Calculated properties

ZnSnSeTe, neutral antisite Sn on the Zn sublattice in a sheet, 36-atom cell
functional: DFT-r2SCAN
thickness between the outermost atoms: 6.022 angstrom
mean outward NN displacement Δr around the defect: 0.180 angstrom
maximum change in position of a host atom: 0.742 angstrom

tetragonal LaBaO in P4/nmm, Se incorporated on the O sublattice, 1 in 8
functional: DFT-r2SCAN
remark: doubtful: a reported test of magnetic order or of stability may not show what is said of it
substitutional energy: 2.0 eV